With MS1, we obtain for Ba2PtPdPb4 (space group Amm2) a DOS near EF (about ±0.2 eV) of 0.365 states/eV per atom.
With PET-OMat-S (machine-learned potential), we obtain for Sr3SnH2 (space group Cmcm) (remark: without LO-TO splitting) a highest-frequency Γ mode without LO–TO splitting of 974 1/cm.
With TM, we obtain for LaSnSbO6 (space group P312) a volume of 14.3 Å3/atom.
With r2SCAN meta-GGA, we obtain for Lu5Se4S (space group I4/mmm) a crystal density of 9.368 g/cc, a mean distance to the closest neighbouring atom of 2.720 Å, an a-axis length of 3.885 Å, a c-axis length of 28.72 Å and an average nearest-neighbor distance at the 6-coordinate Lu site of 2.810 Å.
With GGA-PBEsol, we obtain for Ga2Al6P6BiSb (space group Cm) (at p = 1 GPa) a volume of 22.3 Å3/atom.
With B3PW91, we obtain for NaHSe (space group Cc) a theoretical Eg of 4.04 eV.
Calculations on Ga2Al4P3Sb3 (space group P-4m2) with r2SCAN meta-GGA yield a hole conductivity effective mass (directional harmonic mean) of 0.214 mₑ.
With r²SCAN+SOC, we obtain for HfZrTaNbSn2 (space group Aem2) an E_f of -0.38 eV/atom.
Calculations on Sc2Au2Cd3 (space group R-3m) (-1.2% equibiaxial strain in (0001)) with PET-MAD-S 1.6 (machine-learned potential) yield a volume of 20.3 Å3/atom.
Calculations on Sr3NbN3 (space group Cmcm) with HSE06 hybrid DFT yield a theoretical minimum direct band gap of 1.772 eV.
With GGA-PBEsol, we obtain for CrTi2HfC2N2 (space group Cm) (Cm ordering, 29% unlike pairs) a DOS near EF (about ±0.4 eV) of 0.351 states/eV per atom, a spin polarization around the Fermi energy of 0.33 % and a maximum local spin moment of 1.857 μB.
With r2SCAN meta-GGA, we obtain for Ni2CoGaO6 (space group R3) (+3% biaxial strain in the (0001) plane) a volume of 9.3 Å3/atom.
Calculations on AgCdSbS4 (space group P1) with GGA-PBEsol (remark: doubtful) yield a hole conductivity effective mass (directional harmonic mean) of 1.954 mₑ.
With r2SCAN meta-GGA, we obtain for Cu2ZrTe3 (space group Imm2) a hole conductivity effective mass (directional harmonic mean) of 0.454 mₑ.
With r2SCAN meta-GGA, we obtain for CdHgZn2Se4 (space group Pm) a G_VRH of 20.95 GPa, a Young's modulus (Voigt–Reuss–Hill average) of 55.99 GPa, a Poisson's ratio from the Hill-averaged bulk and shear moduli of 0.336, a speed of sound (longitudinal, polycrystalline) of 3.719 km s⁻¹ and a transverse elastic wave velocity in the polycrystal of 1.847 km s⁻¹.
With HSEsol, we obtain for MgLi2SiTe4 (space group I-42m) a strong-absorption edge at α = 10 × 10⁴ cm⁻¹ of 2.983 eV, a reflectance at 589 nm of 19.84 %, a real part of the complex refractive index at 589 nm of 2.606, an Im(ñ) at 589 nm of 0.000, a real part of the complex refractive index at 193 nm of 2.429 and an Im(ñ) at 193 nm of 2.131.